First-principles data

H at an interstitial site in amorphous Ga-Zn oxide (Ga:Zn = 1:2 at. ratio), 156-atom cell, configuration 3 by HISS + transition-state theory with r²SCAN prefactors (remark: a learned potential made the glass; the activation energy is too high, to judge by measurements) -> log10 D_eff [cm²/s] (T = 100 °C, E_F = CBM, trapping at q = -1) -21.8, log10 D_eff [cm²/s] (T = 200 °C, E_F = CBM, trapping at q = -1) -17.4, log10 D_eff [cm²/s] (T = 300 °C, E_F = CBM, trapping at q = -1) -14.5, log10 D_eff [cm²/s] (T = 400 °C, E_F = CBM, trapping at q = -1) -12.5
H at an interstitial site in amorphous In-Sn oxide (In:Sn = 9:1 at. ratio), 153-atom cell, configuration 2 by HSE06 + transition-state theory with r²SCAN prefactors (remark: a learned potential made the glass; the activation energy is too high, to judge by measurements on In-Ga-Zn oxides) -> log10 of the defect diffusion coefficient in cm²/s for charge state +1 at 100 °C -15.9, log10 of the defect diffusion coefficient in cm²/s for charge state +1 at 200 °C -12.8, log10 of the defect diffusion coefficient in cm²/s for charge state +1 at 300 °C -10.9, log10 of the defect diffusion coefficient in cm²/s for charge state +1 at 400 °C -9.5
a-In-Ga-Zn-O (In:Ga:Zn = 1:3:2) containing an H_i defect, 168-atom cell, configuration 3 by HSE06 + transition-state theory with r²SCAN prefactors (remark: a learned potential made the glass; the activation energy is too high, to judge by measurements) -> log10 D_eff [cm²/s] (T = 100 °C, E_F = CBM, trapping at q = -1) -23.0
interstitial H in non-crystalline SnO₂, 156-atom cell, configuration 6 by DD-PBE0 + transition-state theory with r²SCAN prefactors (remark: a learned potential made the glass; the activation energy is too high, to judge by measurements on In-Ga-Zn oxides) -> log10 of the defect diffusion coefficient in cm²/s for charge state +1 at 100 °C -19.5, log10 of the defect diffusion coefficient in cm²/s for charge state +1 at 200 °C -15.7, log10 of the defect diffusion coefficient in cm²/s for charge state +1 at 300 °C -13.3, log10 of the defect diffusion coefficient in cm²/s for charge state +1 at 400 °C -11.7
interstitial H in amorphous In-Hf-Zn oxide (In:Hf:Zn = 3:1:2), 145-atom sample no. 4 by DD-PBE0 + transition-state theory with r²SCAN prefactors (remark: a learned potential made the glass; the activation energy is too high, to judge by measurements on In-Ga-Zn oxides) -> log10 of the defect diffusion coefficient in cm²/s for charge state +1 at 100 °C -18.3, log10 of the defect diffusion coefficient in cm²/s for charge state +1 at 200 °C -15.0, log10 of the defect diffusion coefficient in cm²/s for charge state +1 at 300 °C -12.8, log10 of the defect diffusion coefficient in cm²/s for charge state +1 at 400 °C -11.2
interstitial H in amorphous In-Zn oxide (In:Zn = 1:5), 150-atom sample no. 6 by DD-PBE0 + transition-state theory with r²SCAN prefactors (remark: a learned potential made the glass; the activation energy is too high, to judge by measurements) -> log10 of the defect diffusion coefficient in cm²/s for charge state +1 at 100 °C -14.0, log10 of the defect diffusion coefficient in cm²/s for charge state +1 at 200 °C -11.4
a-In-Ga-Zn-O (In:Ga:Zn = 2:1:2) containing an H_i defect, 161-atom cell, configuration 6 by HSE06 + transition-state theory with r²SCAN prefactors (remark: a learned potential made the glass; the activation energy is too high, to judge by measurements) -> log10 of the defect diffusion coefficient in cm²/s for charge state +1 at 100 °C -17.2, log10 of the defect diffusion coefficient in cm²/s for charge state +1 at 200 °C -13.9, log10 of the defect diffusion coefficient in cm²/s for charge state +1 at 300 °C -11.8, log10 of the defect diffusion coefficient in cm²/s for charge state +1 at 400 °C -10.3
H at an interstitial site in amorphous In-Ga oxide (In:Ga = 2:1 at. ratio), 180-atom cell, configuration 3 by r²SCAN + transition-state theory (remark: a learned potential made the glass; the activation energy is too high, to judge by measurements) -> log10 of the defect diffusion coefficient in cm²/s for charge state +1 at 100 °C -17.9, log10 of the defect diffusion coefficient in cm²/s for charge state +1 at 200 °C -14.4, log10 of the defect diffusion coefficient in cm²/s for charge state +1 at 300 °C -12.2, log10 of the defect diffusion coefficient in cm²/s for charge state +1 at 400 °C -10.5
H_i in a-InGaZnO₄ (quench rate 3 K/ps), 168-atom cell, configuration 1 by DD-PBE0 + transition-state theory with r²SCAN prefactors (remark: a learned potential made the glass; the activation energy is too high, to judge by measurements; corrected for the glass's own relaxation) -> log10 of the defect diffusion coefficient in cm²/s for charge state +1 at 100 °C -18.8, log10 of the defect diffusion coefficient in cm²/s for charge state +1 at 200 °C -14.9, log10 of the defect diffusion coefficient in cm²/s for charge state +1 at 300 °C -12.4, log10 of the defect diffusion coefficient in cm²/s for charge state +1 at 400 °C -10.6
a-In-W-Zn-O (In:W:Zn = 3:1:2) containing an H_i defect, 155-atom cell, configuration 4 by HSE06 (relaxed in HSE06) + transition-state theory with r²SCAN prefactors (remark: a learned potential made the glass; the activation energy is too high, to judge by measurements on In-Ga-Zn oxides) -> log10 of the defect diffusion coefficient in cm²/s for charge state +1 at 100 °C -22.1, log10 of the defect diffusion coefficient in cm²/s for charge state +1 at 200 °C -17.9, log10 of the defect diffusion coefficient in cm²/s for charge state +1 at 300 °C -15.2, log10 of the defect diffusion coefficient in cm²/s for charge state +1 at 400 °C -13.2
H at an interstitial site in amorphous Sn-Zn oxide (Sn:Zn = 1:1 at. ratio), 155-atom cell, configuration 3 by HSE06 (relaxed in HSE06) + transition-state theory with r²SCAN prefactors (remark: a learned potential made the glass; the activation energy is too high, to judge by measurements on In-Ga-Zn oxides) -> log10 D_eff [cm²/s] (T = 100 °C, E_F = CBM, trapping at q = -1) -16.2, log10 D_eff [cm²/s] (T = 200 °C, E_F = CBM, trapping at q = -1) -13.2, log10 D_eff [cm²/s] (T = 300 °C, E_F = CBM, trapping at q = -1) -11.3, log10 D_eff [cm²/s] (T = 400 °C, E_F = CBM, trapping at q = -1) -10.0
a-In-Sn-Zn-O (In:Sn:Zn = 1:1:1) containing an H_i defect, 150-atom cell, configuration 2 by HISS + transition-state theory with r²SCAN prefactors (remark: a learned potential made the glass; the activation energy is too high, to judge by measurements on In-Ga-Zn oxides) -> log10 of the defect diffusion coefficient in cm²/s for charge state +1 at 100 °C -24.3, log10 of the defect diffusion coefficient in cm²/s for charge state +1 at 200 °C -19.3, log10 of the defect diffusion coefficient in cm²/s for charge state +1 at 300 °C -16.0, log10 of the defect diffusion coefficient in cm²/s for charge state +1 at 400 °C -13.7
interstitial H in amorphous Ga-Zn oxide (Ga:Zn = 2:1), 168-atom sample no. 1 by r²SCAN + transition-state theory (remark: a learned potential made the glass; the activation energy is too high, to judge by measurements) -> log10 of the defect diffusion coefficient in cm²/s for charge state +1 at 100 °C -15.7, log10 of the defect diffusion coefficient in cm²/s for charge state +1 at 200 °C -12.7
a-In-Ga-Zn-O (In:Ga:Zn = 4:1:1) containing an H_i defect, 174-atom cell, configuration 3 by HSE06 (relaxed in HSE06) + transition-state theory with r²SCAN prefactors (remark: a learned potential made the glass; the activation energy is too high, to judge by measurements) -> log10 of the defect diffusion coefficient in cm²/s for charge state +1 at 100 °C -17.4, log10 of the defect diffusion coefficient in cm²/s for charge state +1 at 200 °C -14.2, log10 of the defect diffusion coefficient in cm²/s for charge state +1 at 300 °C -12.1, log10 of the defect diffusion coefficient in cm²/s for charge state +1 at 400 °C -10.6